First-principles data

hexagonal NaGeSb (10-10) surface [P63mc], 13.9 Å film by MS-PBEl -> work function 3.69 eV
monoclinic Zr2Hf2S5O [Cm] by MS-PBEl -> DOS near EF (about ±0.4 eV) 0.371 states/eV per atom
rhombohedral Ba4Zn3 intermetallic [R-3m], neutral Vac_Ba (7-fold site), 28-atom cell, Zn-rich by r2SCAN -> formation energy 1.35 eV
hafnium titanium telluride Hf3TiTe8, Bi_Te (next to 3 Hf) in a sheet, 1 in 24 by PBEsol -> work function 4.77 eV
tetragonal potassium silver carbide KAgC2 [P4/mmm] by r2SCAN -> stiffness matrix element C44 2.24 GPa, isotropic Poisson ratio (VRH) 0.293
monoclinic iron palladium antimonide FePdSb4 (010) surface [P21/c], 6.4 Å film by TM (remark: doubtful: the cells may differ in a second way, such as a distortion that only some of them made, so their differences needn't come from the stated change) -> work function 4.47 eV
tetragonal cadmium tin telluride CdSn3Te4 (110) surface [P4/mmm], 12.4 Å film by PBEsol -> work function 4.27 eV
rhombohedral niobium sulfide NbS2 [R3m], two-dimensional structure, 4 layers by rVV10 -> calculated band-gap energy 0.00 eV [expt.: bulk NbS2 (2H, P63/mmc): band gap 0 eV (a metal, no gap)]
tetragonal copper gold oxide CuAuO2 [I4122], Pb_Au, 1 in 8 by rev-vdW-DF2 -> DOS near EF (about ±0.4 eV) 0.443 states/eV per atom
trigonal Cu4Al intermetallic [P-3m1], (10-10)-oriented surface, 9.1 Å film by PBEsol -> DOS near EF (about ±0.2 eV) 0.328 states/eV per atom
cubic SrTl3 intermetallic [Pm-3m], (111)-oriented surface, 8.4 Å film by r2SCAN+SOC -> surface energy σ 0.44 J/m²
tetragonal Ti3AuAl2 intermetallic [P4/mmm], (110)-oriented surface, 6.0 Å film by r2SCAN -> mean nearest-neighbour (NN) spacing 2.796 Å, separation of the film's two opposite outermost atomic planes 4.071 Å, shortest interatomic distance 2.782 Å